Simulation summary

compound; theory; remark; ETS − EIS, with the adsorbed reactant as initial state [eV]
bond scission in PH2* yielding PH* + H* on hexagonal MoSi2(10-11) terminated by Si atoms; RPBE//rev-vdW-DF2; "the surface itself rearranges; the saddle is mainly another motion than the bond's breaking"; 0.73